formula	symmetry	case	theory	energy relative to the unstrained cell [meV/atom]	mean in-plane stress, positive in tension [GPa]
Sn$_3$GeSi$_2$N$_8$	Pm, no. 6	biaxially strained by -1.5% in the (010) plane	PET-OMat-S+D3(BJ) (machine-learned potential)	5.195	-4.302
nickel germanate	Fd-3m, no. 227	biaxially strained by +0.75% in the (001) plane	rigid-ion Morse (force field)	0.964	2.010